First-principles data

r²SCAN predicts that a (001)-oriented surface of Ba₇SrTi₈O₂₄ in No. 107 has a surface energy of 1.1 J/m2. r2SCAN+rVV10 predicts that Li2FeI4 in P-42m has a shear modulus of 6 GPa and a Young's modulus of 16 GPa. the study of doping limits (r2SCAN, against HSE06's band edges) predicts that β-strontium orthosilicate in No. 14 has a n-type doping limit below the conduction-band bottom of 0.87 eV and a p-type doping limit above the valence-band top of 0.88 eV. r2SCAN+rVV10 gives YPtBi in F-43m a shear modulus of 48 GPa and a Young's modulus of 124 GPa. r²SCAN gives a (001)-oriented surface of Rh₂CdGe in No. 123 a surface energy of 1.4 J/m2. GGA-PBEsol gives CuAl2-type dichromium boride an energy of formation of -0.4 eV/atom. r²SCAN gives La4CoSn8 in Pmm2 a largest atomic moment of 1.35 μB, a magnetisation of 0.00 T and a size of the spin polarisation at Fermi level of 0.00 %. the study of a defect (r2SCAN, against HSE06's band edges) gives Bi on Ti's site in BaSr3Ti4O12 in I4mm a defect's formation energy in mid-gap, under the growth that favours it of 1.22 eV. r²SCAN predicts that the (11-1) surface of HgCdO2 in C2/m has a surface energy of 0.4 J/m2. HSE06+D3 gives Mg₂NbN₃ in No. 63 a volume of 12 Å³/atom. an optimally tuned hybrid (PBE-based, with a spin-orbit correction) predicts that Sr₄SnO₆ in No. 167 has a theoretical excess of the least direct gap over the band gap, by the optimally tuned hybrid of 0.03 eV. G0W0 with spin-orbit coupling gives rhombohedral molybdenum disulphide a theoretical band gap of 1.4 eV. the study of a defect (r2SCAN, against HSE06's band edges) gives a selenium vacancy in Ag₂Ga₂Se₃S in No. 5 a defect's formation energy in mid-gap, under the growth that favours it of 1.74 eV. r²SCAN gives a neutral oxygen vacancy in strontium pyroniobate (Sr₂Nb₂O₇) in No. 36 a change of the net moment by a vacancy of 0.77 μB. r2SCAN+rVV10 gives chalcopyrite-type ZGP (remark: no self-trapped carrier was found) a hole self-trapping energy of 0.00 eV. r2SCAN+U predicts that CaNiO₂ in No. 166 has an energy of formation of -2.2 eV/atom.